First-principles data

Within vdW-DF2, SiMeCl3 adsorbed on bare Mo(110) (coverage 0.89 per nm², intact) (remark: the same calculation in r2SCAN+rVV10 missed its lab check; at best metastable, as a reacted form is lower in r2SCAN+rVV10) is found to have an adsorption energy (negative if bound) of -0.42 eV.

Se(SiMe3)2 adsorbed on α-cristobalite SiO2(101) with 4.9 single silanols per nm² (coverage 0.61 per nm², intact) was studied in r2SCAN+rVV10 (remark: this method missed its lab check), where its adsorption energy (negative if bound) equals -0.84 eV.

EtSH adsorbed on hydroxylated α-Al2O3(0001), with 15.3 bridging OH per nm² (coverage 0.73 per nm², intact) was studied in RPA+rSE@PBEsol//r2SCAN+rVV10 (remark: not checked against measurements), where its adsorption energy (negative if bound) equals -0.51 eV.

NF3 on Si0.5Ge0.5(100)-(2×1):H, one H on every dimer atom (coverage 0.82 per nm², intact) was studied in ωB97M-V//r2SCAN+rVV10 (remark: not checked against measurements; one random arrangement of the alloy; at best metastable, as a reacted form is lower in r2SCAN+rVV10), where its adsorption energy (negative if bound) equals -0.19 eV.

adsorbed N2 on clean RuAl(110) (coverage 1.00 per nm², intact) was studied in vdW-DF2 (remark: the same calculation in r2SCAN+rVV10 missed its lab check), where its adsorption energy (negative if bound) equals -0.61 eV.

Within RPBE-D3//r2SCAN+rVV10, SiMe3(NHSiMe3) adsorbed on bare MgO(100) (coverage 0.71 per nm², intact) (remark: not checked against measurements) is found to have an adsorption energy (negative if bound) of -1.04 eV.

Within ωB97M-V//r2SCAN+rVV10, atomic F adsorbed on Si(100)-(2×1), with one F on each dimer atom (coverage 0.85 per nm²) (remark: not checked against measurements; a bond of the surface opens) is found to have an adsorption energy (negative if bound) of -3.95 eV and an adsorption energy (against half a free F2 molecule) of -3.13 eV.

Within RPBE-D3//r2SCAN+rVV10, AlMe3 adsorbed on hydroxylated wurtzite ZnO(0001), with 5.6 bridging OH per nm² (coverage 0.92 per nm², intact) (remark: not checked against measurements; partly dissociated, with a bond stretched by over 18%; the slab has an unscreened polarization field; counts from the monomer, though the vapour can be largely dimers; at best metastable, as a reacted form is lower in r2SCAN+rVV10; a bond of the surface opens) is found to have an adsorption energy (negative if bound) of -2.37 eV.

Within rev-vdW-DF2//r2SCAN+rVV10, SiMe3F adsorbed on bare Ge(100), with buckled dimers (p(2×2)) (coverage 0.78 per nm², intact) (remark: the same calculation in r2SCAN+rVV10 missed its lab check) is found to have an adsorption energy (negative if bound) of -0.46 eV.

InCl3 adsorbate on a clean amorphous InGaZnO4 substrate (coverage 0.86 per nm², intact) was studied in r2SCAN+rVV10 (remark: not checked against measurements; one small patch, and a learned potential made the glass; counts from the monomer, though the vapour can be largely dimers), where its adsorption energy (negative if bound) equals -3.55 eV.

Within HSE06-D3//r2SCAN+rVV10, SiPh(OMe)3 adsorbed on β-Si3N4(0001) with 6.0 NH2 and 6.0 NH per nm² (coverage 0.67 per nm², intact) (remark: not checked against measurements) is found to have an adsorption energy (negative if bound) of -0.86 eV.

C2H2 adsorbed on Rh(111) precovered with 15.9 Si per nm² (1.01 nm² cell) was studied in rev-vdW-DF2 (remark: this method missed its lab check on clean surfaces), where its adsorption energy (negative if bound) equals -2.05 eV and its change in adsorption energy from the clean surface (positive if weaker) equals 0.80 eV.

SiClI3 adsorbed on Si-terminated TaSi2(10-12) was studied in rev-vdW-DF2 (remark: this method missed its lab check), where its adsorption energy (negative if bound) equals -0.73 eV and its formation energy (against HCl(g), SiH4(g), HI(g) and H2(g)) equals -3.48 eV.

Within RPBE-D3//r2SCAN+rVV10, acetylacetone (enol) adsorbed on hydroxylated monoclinic HfO2(-111), with 2.3 terminal OH and 2.3 bridging OH per nm² (coverage 0.76 per nm², intact) (remark: not checked against measurements; at best metastable, as a reacted form is lower in r2SCAN+rVV10; a bond of the surface opens) is found to have an adsorption energy (negative if bound) of -0.76 eV.

Within RPBE//rev-vdW-DF2, the RuO3/Ru(0001) adsorption system (remark: the same calculation in rev-vdW-DF2 missed its lab check) is found to have an adsorption energy (negative if bound) of -3.56 eV and a formation energy (against Ru(s), H2O(g) and H2(g)) of 1.96 eV.

surface-bound CH3NCH2 on (10-11)-oriented hexagonal MoSi2 with silicon termination was studied in r2SCAN+rVV10//rev-vdW-DF2 (remark: the same calculation in rev-vdW-DF2 missed its lab check), where its adsorption energy (negative if bound) equals -2.22 eV and its formation energy (against CH4(g), NH3(g) and H2(g)) equals 1.27 eV.